Simulation summary

[HSE06] β-silicon nitride, interstitial B atom (B_i) (remark: the guest may have taken a host atom's site): distance from the B atom to its nearest neighbour, N (charge -3) = 1.70 Å